Computed values

amorphous ternary oxide containing indium and zinc in a mole ratio of 1 to 2, Zn atom (bonded to 4 O; 2.46 Å from the defect) at an O vacancy holding two H (charge 0; as two H on metals; the missing O was bonded to 2 In and 1 Zn; nearest metals Zn at 1.8 Å, In at 1.9 Å, In at 2.4 Å, In at 3.1 Å and Zn at 3.6 Å) by LAK on r²SCAN geometries (remark: such values missed their lab check; a learned potential made the glass) => nuclear quadrupole coupling constant C_Q of ⁶⁷Zn -18.8 MHz
amorphous ternary oxide containing gallium and zinc in a mole ratio of 1 to 5, Zn atom (bonded to 4 O; 3.49 Å from the defect) at interstitial H (charge -1; as H on metal; nearest metals Zn at 1.6 Å, Zn at 1.8 Å, Zn at 3.1 Å, Zn at 3.2 Å and Ga at 3.3 Å) by DFT (r2SCAN) (remark: such values missed their lab check; a learned potential made the glass; usually not the lowest form at this charge) => nuclear quadrupole coupling constant C_Q of ⁶⁷Zn -19.1 MHz, quadrupolar asymmetry parameter η_Q 0.75